First-principles data

Formula & Symmetry & System & Functional & Result \\
\hline
MnS2 & - & Fe substituting for Mn in a sheet, 25% Fe & r2SCAN meta-GGA & total magnetic moment per cell 10.92 μ_B; highest spin magnetic moment among all atomic sites 3.047 μ_B \\
MgPd₁₄Sb & P4/mmm & In-on-Pd substitution (site 1 of 5), 1 in every 28 substituted & r2SCAN+SOC & near-Fermi-level density of states (DOS, window half-width ≈ 0.4 eV) 0.961 states/eV per atom \\
Ba6Pt2Au & P-31m & Sr substituting for Ba, 1 in 18 & BEEF-vdW & near-Fermi-level density of states (DOS, window half-width ≈ 0.4 eV) 0.722 states/eV per atom \\
Sc₃O & P6₃22 & (11-20) surface plane, film 11.1 angstroms in thickness & HSE12s & calculated energy band gap 0.0 eV \\